Formula	Symmetry	Functional	Remark	DOS within ~0.2 eV of EF [states/eV per atom]
trigonal Al3AgIrMo3	P3m1, #156	sX-LDA	doubtful: the average over energy may be far from the value at the Fermi level itself, and can even change the other way	0.385